## rhombohedral Zr2Ni8AgGa (space group R3m), -3% equibiaxial strain in (0001), other strain components zero
PBE results
density of states within about 0.4 eV of the Fermi level: 0.718 states/eV per atom
energy relative to the unstrained cell: 32.90 meV/atom
mean in-plane stress, positive in tension: -14.13 GPa

## orthorhombic Ni2GaBi (space group Pmc21), uniaxial strain ε = +2.4% along [001]
PBEsol results
volume: 16 Å³ per atom

## hafnium indium carbide MAX phase
r2SCAN results
volume: 18 Å³ per atom

## orthorhombic NbWMo2S8 (space group Imm2), under biaxial strain of -1.5% in the (010) plane
PBE+D3(BJ) results
remark: doubtful
density of states within about 0.4 eV of the Fermi level: 0.235 states/eV per atom

## rhombohedral ordered Ta0.5Nb0.5Fe2Ga (space group R-3m)
MACE-MPA-0 (machine-learned potential) results
shear modulus (Hill average): 100.2 GPa
Young's modulus (Hill average): 260.7 GPa
elastic constant C11: 376.1 GPa
elastic constant C12: 152.5 GPa
elastic constant C13: 128.8 GPa
elastic constant C33: 392.9 GPa

## MoS2 (moly disulfide), 2D sheet
PBE results
mean distance to the nearest neighbour: 2.412 Å
height between the outermost atoms: 3.125 Å
lattice constant a: 3.184 Å
mean distance from the Mo site to its 6 nearest neighbours: 2.412 Å

## wurtzite GaAs (space group P63mc)
PBE results
bulk modulus: 62 GPa
experimental value: GaAs (zincblende, F-43m): bulk modulus 75.5 GPa (300 K)

## BaFe2Mn2O8 (space group R-3)
PBE+U results
magnetic moment: 0.0 μB per atom